Compound  Symmetry  Functional  Density of states within about 0.2 eV of the Fermi energy [states/eV per atom]  Degree of spin polarisation around E_F [%]  max. atomic spin moment m_s [μ_B]
ErCoAg  Imma, #74  HSE12  0.539  5.79  2.974